Task: estimate the PET-OMat-S (machine-learned potential) result for B$_{2}$PSb (space group C2/m, no. 12).
Answer: lowest optical phonon at the zone centre (negative if imaginary) -154.5 cm⁻¹